DFT (r2SCAN) predicts that the Ag$_{8}$Au$_{3}$ (31$\bar{2}$) surface (No. 12) has a surface energy of 0.9 J/m². DFT (r2SCAN) predicts that the Ni$_{6}$GaSi (110) surface (No. 225) has a surface energy of 2.3 J/m². DFT (PBEsol) gives the Cu$_{2}$ZrTe$_{3}$ (40$\bar{1}$) surface (No. 12) a surface energy of 0.3 J/m². DFT (r2SCAN) gives the Pb$_{2}$Ti$_{3}$O$_{8}$ (010) surface (No. 36) a surface energy of 0.2 J/m². DFT (r2SCAN) gives the BaCuTe$_{2}$ (110) surface (No. 14) a surface energy of 0.3 J/m². r²SCAN+rVV10 predicts that the (11-21) surface of Sc7P3 (P63mc) has a surface energy of 1.6 J/m². r²SCAN+rVV10 gives the In$_{2}$AsP (100) surface (No. 115) a surface energy of 0.8 J/m². DFT (r2SCAN) predicts that the (11-20) surface of Zr6CoAs2 (P-62m) (no spin) has a surface energy of 1.6 J/m².